DFT results

| crystal | symmetry | functional | remark | net spin moment [μB per atom] |
|---|---|---|---|---|
| As3Fe4La8N12SiTi4 | Pm | r2SCAN meta-GGA | the magnetic order is undecided | 0.03 |
| MnTe2Ti | Pnma | r2SCAN+rVV10 | - | 0.00 |
| GaO2Sc | Cmcm | r2SCAN meta-GGA | - | 0.00 |
| VCu2Zn | Imm2 | r2SCAN meta-GGA | - | 0.00 |
| GaO6Sc2Ti | Ibca | r2SCAN+U | - | 0.00 |
| BaHgRbSb | P4/nmm | r2SCAN meta-GGA | - | 0.00 |
| HfO5SnZr | Cmc2_1 | r2SCAN+rVV10 | - | 0.00 |
| NpPd2Sb | P2_1/c | r2SCAN+rVV10 | - | 1.01 |
| AsCu2F | P-1 | r2SCAN+rVV10 | - | 0.00 |
| AsCo | I4/mmm | r2SCAN+rVV10 | - | 0.00 |
| MoOS3Sr2 | Pc | r2SCAN meta-GGA | - | 0.00 |
| Ag3O3Sc | P-1 | r2SCAN meta-GGA | the magnetic order is undecided | 0.01 |
| Ta2NiO4Se2 | C2/c | r2SCAN+rVV10 | the magnetic order is undecided | 0.00 |
| NbO2Sr | P-1 | r2SCAN meta-GGA | - | 0.00 |
| CrFe2V3 | P-3m1 | r2SCAN meta-GGA | - | 0.22 |
| AgAs3Ni3 | P6_3/m | r2SCAN+rVV10 | - | 0.00 |